Computed values

[r²SCAN+SOC] triclinic H3O5Tc (P1): SOC-induced valence-band spin splitting = 0.00 meV, spin splitting Δ_CB = 0.00 meV
[r²SCAN+SOC] monoclinic NiHg2F8 (C2/m): SOC-induced valence-band spin splitting = 0.00 meV, linear spin-splitting coefficient for holes = 0.00 eV Å, spin splitting Δ_CB = 0.00 meV, conduction-band spin-splitting constant α = 0.00 eV Å
[r²SCAN+SOC] C8H8O3 (Cc): SOC-induced valence-band spin splitting = 0.00 meV, spin splitting Δ_CB = 0.00 meV
[r²SCAN+SOC] SrLa4Al4TiO15 (Pmma): SOC-induced valence-band spin splitting = 0.00 meV, linear spin-splitting coefficient for holes = 0.00 eV Å, spin splitting Δ_CB = 0.00 meV, conduction-band spin-splitting constant α = 0.00 eV Å
[r²SCAN+SOC] monoclinic Ga2Y4O9 (P21/c): SOC-induced valence-band spin splitting = 0.00 meV, linear spin-splitting coefficient for holes = 0.00 eV Å, spin splitting Δ_CB = 0.00 meV, conduction-band spin-splitting constant α = 0.00 eV Å
[r²SCAN+SOC] monoclinic C7H4N2O2Se (P21): SOC-induced valence-band spin splitting = 0.00 meV, spin splitting Δ_CB = 0.00 meV
[r²SCAN+SOC] Ba4CuInS6 (P21/c): SOC-induced valence-band spin splitting = 0.00 meV, linear spin-splitting coefficient for holes = 0.00 eV Å, spin splitting Δ_CB = 0.00 meV, conduction-band spin-splitting constant α = 0.00 eV Å
[r²SCAN+SOC] monoclinic WBa3O6 (P21/c): SOC-induced valence-band spin splitting = 0.00 meV, linear spin-splitting coefficient for holes = 0.00 eV Å, spin splitting Δ_CB = 0.00 meV, conduction-band spin-splitting constant α = 0.00 eV Å